Calculated properties

* amorphous Si0.64Sr0.29Al0.07O1.675: r²SCAN+rVV10 (remark: a learned potential made the glass) site-averaged Al Born charge 2.69 e, site-averaged O Born charge -1.71 e, site-averaged Si Born charge 3.09 e, site-averaged Sr Born charge 2.42 e
* amorphous Si0.44Ta0.32Zr0.24O2.16: r²SCAN+rVV10 (remark: a learned potential made the glass) site-averaged O Born charge -2.08 e, site-averaged Si Born charge 3.67 e, site-averaged Ta Born charge 5.38 e, site-averaged Zr Born charge 4.91 e
* amorphous Zn0.56Ge0.3Sn0.14O1.44: r²SCAN+rVV10 (remark: a learned potential made the glass) site-averaged Ge Born charge 3.43 e, site-averaged O Born charge -1.94 e, site-averaged Sn Born charge 3.89 e, site-averaged Zn Born charge 2.18 e
* amorphous hafnium silicon aluminum oxynitride (Si/(Hf+Si+Al) = 0.25, Al/(Hf+Si+Al) = 0.21, N/(N+O) = 0.3): r²SCAN+rVV10 (remark: a learned potential made the glass) site-averaged Al Born charge 2.98 e, site-averaged Hf Born charge 4.73 e, site-averaged N Born charge -2.78 e, site-averaged O Born charge -2.29 e, site-averaged Si Born charge 3.37 e
* amorphous Ge0.08Sb0.27Te0.08Se0.57: r²SCAN+rVV10 (remark: a learned potential made the glass) site-averaged Ge Born charge 2.60 e, site-averaged Sb Born charge 3.14 e, site-averaged Se Born charge -1.84 e, site-averaged Te Born charge -0.06 e
* amorphous Ga0.94Hf0.06O1.53: r²SCAN+rVV10 (remark: a learned potential made the glass) site-averaged Ga Born charge 2.99 e, site-averaged Hf Born charge 4.74 e, site-averaged O Born charge -2.02 e
* amorphous Zr0.7Ti0.3O2: r²SCAN+rVV10 (remark: a learned potential made the glass) site-averaged O Born charge -2.61 e, site-averaged Ti Born charge 5.01 e, site-averaged Zr Born charge 5.34 e
* amorphous Lu37Hf34Ti29 oxide: r²SCAN+rVV10 (remark: a learned potential made the glass) site-averaged Hf Born charge 5.04 e, site-averaged Lu Born charge 3.79 e, site-averaged O Born charge -2.43 e, site-averaged Ti Born charge 4.52 e